Calculated properties

crystal	symmetry	system	functional	work function [eV]
Mo2ReAl	Fm-3m, cubic	(211)-oriented surface	r2SCAN	4.43
Nb3Mo2Si3C	P63/mcm	(10-10) surface	r2SCAN	4.78
MgNi4As2	P42/mnm, tetragonal	(301)-oriented surface, non-spin-polarized	r2SCAN	4.19
NaU2Hf4P7	P63/mmc, hexagonal	(0001)-oriented surface	r2SCAN	1.71
TiBeC	P63/mmc, hexagonal	(11-28)-oriented surface	r2SCAN	3.99
TiCoSi	Pnma	(101) surface	r2SCAN	3.91
AlTi2S6	P-31m, trigonal	(11-22)-oriented surface	vdW-DF3-opt2	5.28
IrGe2	Fm-3m, cubic	(110)-oriented surface	r2SCAN	4.74